With DFT (PBEsol), we obtain for the (1 0 0) surface of Hf3 Se1 (I-4, #82) (10.8 Å film) a mean distance to the nearest neighbour of 2.703 Å, a distance between the film's outermost nuclei of 10.22 Å and a shortest distance between two atoms of 2.604 Å.
Calculations on a neutral Vac_Sc center (12-fold site) in Ga2 Sc5 Te1 (Fmmm, #69) (32-atom cell, from the pure elements) with r2SCAN meta-GGA yield a defect formation energy of 1.65 eV.
Calculations on a neutral Y vacancy in LiYF4 (I41/a) (24-atom cell) with HSE06 hybrid DFT (remark: doubtful: the cell, or its vacuum, may be too small for this result) yield a mean outward shift of the defect site's first shell of neighbours of 0.340 Å and a largest shift of a host atom of 0.740 Å.
Calculations on the (1 0 0) surface of O4 Ra2 Zr1 (I4/mmm, #139) (10.5 Å film) with HISS yield a theoretical band gap of 3.71 eV.
Calculations on the (1 1 0) surface of O7 Sc2 Zr2 (C2/m, #12) (5.3 Å film) with HSE06 hybrid DFT yield a mean distance to the nearest neighbour of 1.972 Å, a distance between the film's outermost nuclei of 4.316 Å and a shortest distance between two atoms of 1.928 Å.
Calculations on the (11-20) surface of Mo1 Ta2 (P-3m1, #164) (9.1 Å film) with r2SCAN meta-GGA yield a theoretical band gap of 0.00 eV.
With r2SCAN+D3(BJ)-ATM, we obtain for the (0 1 0) surface of La1 Pt2 Y1 (Amm2, #38) (7.6 Å film) a surface energy of 1.39 J/m2.
With rSCAN, we obtain for Cs1 S3 (P-1, #2) (remark: doubtful: it includes the strain energy of another functional's geometry) an energy of formation of -0.66 eV/atom.